Simulation summary

- Cd3SSeTe (P3m1), (11-20) surface, 6.6 Å film: PBEsol+D3(BJ) ionization potential (IP) 5.63 eV
- PtAuSn6Ge2 (P1): PBE (remark: doubtful) density of states within about 0.4 eV of the Fermi energy 0.397 states/eV per atom
- VMoH (Cm): PBE lowest zone-center optical phonon frequency (negative if imaginary) 155.5 cm^-1
- LaAc (P4/mmm): r²SCAN+rVV10 volume per atom 40.0 Å³/atom
- W₂NbCN₂(112̄0) surface (P6̄m2, #187), d_slab = 8.7 Å: PBE density of states within about 0.2 eV of the Fermi energy 0.371 states/eV per atom
- Al₂BiLaO₆ (I4̄2m, #121): PBE (remark: doubtful: the cell and its end members may not have kept one structure) enthalpy of mixing ΔH_mix from the I4/mcm end members LaAlO₃ and BiAlO₃ -2.475 meV/atom
- beta-Si₃N₄(0001) surface, d_slab = 5.8 Å: PW91 (remark: doubtful: it includes the strain energy of another functional's geometry) specific surface energy 2.60 J/m²; vs measured: Si3N4 (phase not stated): mean surface energy 1.8 J/m² (clean powder surface)
- PbHfGeSiO₈ (P1̄, #2): LDA E_f -2.39 eV atom⁻¹